Computed values

compound, symmetry, functional, remark, energy of mixing from ScN and GaN in the Fm-3m structure [meV/atom]
cubic Sc3GaN4, "Pm-3m, #221", DFT (r2SCAN), -, 65.92
tetragonal ScGaN2, "P4/mmm, #123", PBE0, doubtful: it includes the strain energy of another functional's geometry, 95.84